Computed values

According to r2SCAN, Ba2TeBr2 (#62) has a net magnetic moment of 0.0 μB per atom.
At the r2SCAN level, RuNbO4 (C2/m) (remark: the magnetic order is undecided) shows a net magnetic moment of 0.2 μB per atom.
According to r2SCAN, MnFe2Ga3 (#123) has a net magnetic moment of 0.0 μB per atom.
According to vdW-DF3-opt2, Sn2Te3 (R-3m) has a net magnetic moment of 0.0 μB per atom.
At the r2SCAN level, Zr2CSe MAX phase shows a net magnetic moment of 0.0 μB per atom.
According to r2SCAN+rVV10, Nb14S5 (Pnma) has a net magnetic moment of 0.0 μB per atom.
According to r2SCAN, CuBeGaSe3 (#9) has a net magnetic moment of 0.0 μB per atom.
According to r2SCAN, ZrCu2Al5 (#139) has a net magnetic moment of 0.0 μB per atom.